First-principles data

rVV10 predicts that HfZrS3Te in P-3m1 has a DOS within ~0.4 eV of EF of 0.306 states/eV per atom.
r2SCAN+rVV10 predicts that a nanosheet of TlMoOI4 in C2 (1 layer) (remark: not the ground state) has an average nearest-neighbor distance of 2.561 Å, a thickness between the outermost atoms of 3.884 Å, an a-axis lattice constant of 4.008 Å and a cell length b of 8.174 Å.